2H-molybdenum(IV) telluride, chromium interstitial defect | DD-RSH-CAM (remark: this charge state isn't settled) | distance from the Cr atom to its nearest neighbour, Te (charge +2): 2.75 Å | distance from the Cr atom to its nearest neighbour, Mo (charge -1): 2.41 Å
BiSbTe₃ (No. 10), chromium interstitial defect, ordered alloy | HSE06 | distance from the Cr atom to its nearest neighbour, Te (charge +3): 2.79 Å | distance from the Cr atom to its nearest neighbour, Te (charge +2): 2.85 Å | distance from the Cr atom to its nearest neighbour, Te (charge +1): 2.91 Å